Computed values

Calculations on La4Cu3MoO12 (P21/m) with r2SCAN+U yield a shear modulus G of 45 GPa and an elastic modulus of 120 GPa. With DFT (r2SCAN), we obtain for Mn5FeGe2 (P-4m2) an enthalpy of formation of -0.1 eV per atom. With DFT-PBEsol, we obtain for the (0001) surface of Ti2MoFe6 (R-3m) a specific surface energy of 3.3 J m⁻². With hybrid DFT (HSE06), we obtain for SrCoN (Cmcm) a calculated band gap Eg of 1.6 eV. Calculations on Fe2Co2Rh (R-3m) with DFT (r2SCAN) yield a bulk modulus of 203 GPa. With r2SCAN+U+rVV10, we obtain for Fe(AsF6)2F (Pnma) a shear modulus G of 7 GPa and an elastic modulus of 19 GPa. Calculations on CaAs (P-62m) with AFQMC on cohesion (with the RPA's size correction) yield an auxiliary-field QMC cohesive energy E_coh of 3.59 eV per atom and a correlation fraction of the cohesive energy (E_coh^corr/E_coh) of 43 %. With r2SCAN+rVV10, we obtain for K2BaTe2 (Cmc21) a bulk modulus of 23 GPa. Calculations on Ba2VO4 (P21/c) with r2SCAN+U yield an enthalpy of formation of -3.0 eV per atom. With r2SCAN+U, we obtain for YCuO3 (R-3c) a calculated smallest direct gap of 1.14 eV. Calculations on Ir2Zn3Sn5 (P1) with DFT (r2SCAN) yield a net magnetic moment μ of 0.0 μB/atom. Calculations on ScIn3O6 (C2) with DFT (r2SCAN) yield a net magnetic moment μ of 0.0 μB/atom.